Simulation summary

According to r2SCAN, YCuBN (P4/nmm) has a magnitude of the N quadrupole coupling constant of 0.720 MHz and a max. NQR freq. (N) of 0.540 MHz. According to r2SCAN, MnRh4ZnGa2 (P4/mmm) has a largest spin magnetic moment in an atom-centered sphere of 3.87 μ_B. According to r2SCAN, Sr2InSbO6 (C2/m) has a density of states effective mass for electrons of 0.35 m_0, a N_C (300 K) of 5.1e+18 cm^-3, an energy offset of the second conduction band from the first of 3.77 eV, a m_h of 2.0 m_0, a DOS effective mass m*_DOS (holes) of 4.5 m_0 and an effective DOS N_v (T = 300 K) of 2.4e+20 cm^-3. According to r2SCAN, Pd6AgBi (P4/mmm) (remark: metallic, and in good metals electrons carry most of the heat) has a ratio of bulk to shear moduli (K/G) of 4.60, a longitudinal sound velocity of 4.01 km/s, a transverse sound velocity of 1.65 km/s, a mean acoustic wave velocity of 1.86 km/s, a T_Debye of 219 K and a κ_L,min of 0.63 W/m-K.